Q: What does HSE06 ΔSCF on r2SCAN+rVV10 geometries give for a surface Al atom (bonded to 5 O; 3.6 Å below the adsorbate-free surface's top heavy atom) beside intact adsorbed Ti(OiPr)4 on amorphous Al2O3 with 7.2 OH per nm² (coverage 0.45 per nm²) (remark: its lab check passed, but had no case like this; one small patch, and a learned potential made the glass; the surface is metastable, as it has a lower form; a bond of the surface opens)?
A: The aluminum 2p3/2 core-electron binding energy shift (ΔCEBE) from the same level in the substrate is 0.11 eV.

Q: What does HSE06 ΔSCF on r2SCAN+rVV10 geometries give for a surface Al atom (bonded to 3 N, and to O of the adsorbate; level with the adsorbate-free surface's top heavy atom; Al-N 1.78 to 1.92 Å, Al-adsorbate O 1.82 Å) beside intact adsorbed W(CO)6 on bare (10-10) face of AlN (θ = 1.08 nm⁻²) (remark: its lab check passed, but had no case like this; at best metastable, as a reacted form is lower; a bond of the surface opens)?
A: The aluminum 2p3/2 core-electron binding energy shift (ΔCEBE) from the same level in the substrate is 0.07 eV.